DFT results

compound, space group, system, experiment, functional, remark, result
In4Ga2Te3Se3, No. 8, "two-dimensional crystal, layer number N = 1", -, SOGGA, doubtful, ionization energy 5.22 eV
orthorhombic AgCNS, No. 58, -, "AgCNS (thiocyanate, C2/c): formation enthalpy = 21 kcal/mol (298 K)", DFT (PBEsol), -, formation energy 0.25 eV/atom